Computed values

* tin(II) sulfide (SnS) (P63mc): rev-vdW-DF2 density 4.767 g/cm³, mean distance to the nearest neighbour 2.705 Å, lattice constant a 3.908 Å, lattice constant c 7.943 Å; vs observed: SnS (Pnma): density 5.08 g/cm³ (288 to 298 K)
* tetragonal Ruddlesden-Popper Sr3Hf2O7, external pressure of 5 GPa: MS2 computed smallest direct gap 4.126 eV
* ordered RuGe0.5Si0.5 (Pmn21): GGA-PBE lowest optical phonon at the zone centre (negative if imaginary) 119.5 cm⁻¹
* WMo3S6Te2 (Imm2), +3% biaxial strain in the (010) plane, other dimensions held: rev-vdW-DF2 energy relative to the unstrained cell 24.20 meV/atom, mean in-plane stress, positive in tension 6.240 GPa
* scandium gallium aluminum nitride (ScGaAl2N4) (Pm): GGA-PBEsol lowest optical phonon at the zone centre (negative if imaginary) 144.0 cm⁻¹, mean electronic relative permittivity 5.577, long-wavelength refractive index (mean over directions) 2.362
* TaNbS4 (P-3m1), -1.2% uniaxial strain along [1-100]: optB88-vdW density of states within about 0.4 eV of the Fermi level 0.467 states/eV per atom
* Y5Si3H (P63/mcm): GGA-PBE density 4.531 g/cm³, mean distance to the nearest neighbour 2.812 Å, lattice constant a 8.464 Å, lattice constant c 6.258 Å, mean distance from the H site to its 6 nearest neighbours 2.635 Å
* ruthenium nickel silicide (RuNi3Si4) (Pm): GGA-PBE lattice constant a 5.448 Å, lattice constant b 3.068 Å, lattice constant c 6.033 Å, density 6.413 g/cm³, mean distance to the nearest neighbour 2.324 Å, β of the conventional cell 90.14 °
* CsMgCl3 (R-3m): GGA-PBE mean electron mass 0.42 m_e
* Co4BC (I422), no spin: LDA (VWN) density of states within about 0.2 eV of the Fermi level 1.629 states/eV per atom
* Sc2Se2Te, sheet, +1.5% biaxial strain in its plane: GGA-PBE hole mass (harmonic mean over directions) 0.290 m_e, energy relative to the unstrained cell 3.455 meV/atom, mean in-plane stress, positive in tension 1.390 N/m
* t-tellurium, external pressure of 3 GPa: PBE+D3(BJ) lattice constant a 4.162 Å, lattice constant c 5.948 Å, density 7.125 g/cm³, mean distance to the nearest neighbour 2.938 Å, shortest distance from Te to its first shell of neighbours 2.938 Å, longest distance from Te to its first shell of neighbours 2.938 Å; vs observed: Te (hexagonal-rhombohedral, P3121) at ambient pressure: density 6.25 g/cm³; Te (trigonal, P3121) at ambient pressure: a = 4.46, c = 5.95 Å